Q: What does HSE06 give for tetragonal magnesium cobalt germanide Mg2Co2Ge (space group P4/mbm, no. 127) (remark: doubtful)?
A: The net magnetic moment μ is 0.65 Bohr magnetons per atom.

Q: What does SevenNet-0 (machine-learned potential) give for CdGa2O4 (space group R3m)?
A: The atomic volume is 12.0 Å3/atom.

Q: What does PBEsol give for cubic francium palladium fluoride Fr2PdF6 (space group Fm-3m, no. 225)?
A: The lowest photon energy hν with α ≥ 10 μm⁻¹ is 3.912 eV, the reflectivity R(λ = 589 nm) is 8.086 %, the refractive index at 589 nm is 1.795, the extinction coefficient k at 589 nm is 0.000, the refractive index at 193 nm is 1.038 and the extinction coefficient k at 193 nm is 0.059.

Task: estimate the PBEsol+SOC result for tetragonal HgCoC4N4Se4 (space group I-4, no. 82) ((001)-plane biaxial strain: -1.6%).
Answer: largest on-site spin moment 2.453 μ_B and max. abs. orbital moment on a single atom 0.169 μ_B

Q: What does HSE06 give for Ba2GaVO6 (space group Fm-3m)?
A: The crystallographic density Dx is 6.699 g/cm^3, the mean nearest-neighbour distance is 2.086 Å, the lattice parameter a is 7.868 Å and the ⟨dNN⟩ (V site, 6-fold coordination) is 1.894 Å.

Q: What does r2SCAN+D3(BJ)-ATM give for V3S (space group I-42m)?
A: The mean density of states in a window of roughly ±0.4 eV centred on EF is 0.761 states/eV per atom.

Q: What does HSE06 give for monoclinic Y4SnPTe2 (space group P2/m, no. 10)?
A: The mean density of states in a window of roughly ±0.2 eV centred on EF is 0.272 states/eV per atom.

Q: What does HSE06 give for MnAlBSnO6 (space group R3)?
A: The hole eff. mass (directional harmonic avg.) is 2.567 m_e and the largest on-site spin moment is 4.552 μ_B.

Task: estimate the LDA result for C6ClI2N3O6 (space group C2) (remark: doubtful).
Answer: hole eff. mass (directional harmonic avg.) 2.433 m_e

Q: What does GAM give for monoclinic cadmium mercury sulfide CdHg2S3 (space group Cc, no. 9)?
A: The ΔHf is -0.16 eV atom⁻¹.

Q: What does r2SCAN give for trigonal Ag3CuAl6 intermetallic (space group P3m1, no. 156)?
A: The crystallographic density Dx is 5.417 g/cm^3, the mean nearest-neighbour distance is 2.540 Å, the lattice parameter a is 4.292 Å, the c-axis lattice parameter is 10.55 Å and the ⟨dNN⟩ (Ag site, 11-fold coordination) is 2.775 Å.

Q: What does r2SCAN give for orthorhombic Sc10Bi5Sb3Te2 (space group Amm2, no. 38)?
A: The lattice parameter a is 5.951 Å, the unit-cell edge length b is 5.952 Å, the c-axis lattice parameter is 29.76 Å, the crystallographic density Dx is 6.662 g/cm^3 and the mean nearest-neighbour distance is 2.952 Å.

Task: estimate the PBEsol result for tetragonal La3Au2 intermetallic (space group I4/mmm, no. 139).
Answer: ΔHf -0.59 eV atom⁻¹

Q: What does LDA give for tetragonal GeSe2 (space group I-42d, no. 122) ((110)-plane biaxial strain: -1%) (remark: doubtful: it relaxed to a cell whose proportions differ from the given one's by over 8%)?
A: The theoretical band gap is 1.14 eV.
When unstrained GeSe2 (amorphous) is measured, the optical gap is 2.2 eV (optical absorption).

Task: estimate the GW (G₀W₀@HSE06) result for Mg2GaVO6 (space group R3) (on the lattice of Mg2InVO6).
Answer: theoretical band gap 4.30 eV

Q: What does SCAN+rVV10 give for trigonal calcium magnesium palladium silicide CaMgPd2Si2 (space group P-3m1, no. 164) (+0.5% uniaxial strain parallel to [11-20])?
A: The mean density of states in a window of roughly ±0.2 eV centred on EF is 0.379 states/eV per atom.